At the HSE06 on r²SCAN+rVV10 geometries level, (Li, Ta)-codoped AlN in the rocksalt structure (12.5% and 12.5% of cation sites, respectively) (zero external stress, random alloy modelled by one Al36Li6Ta6N48 SQS) (remark: not checked against measurements) shows a valence-band maximum relative to that of the wurtzite phase, aligned at the anions of -0.99 eV and a conduction band minimum relative to that of the wurtzite phase, anion-aligned of 0.05 eV.

At the HSE06 on r²SCAN+rVV10 geometries level, layered hexagonal (held flat) AlN with Li on 8.33% of the cation sites and Hf on 16.7% of the cation sites (stress-free, one quasi-random Al36Hf8Li4N48 cell) (remark: not checked against measurements) shows a valence-band maximum relative to that of the wurtzite phase, aligned at the anions of 0.25 eV and a conduction band minimum relative to that of the wurtzite phase, anion-aligned of 0.18 eV.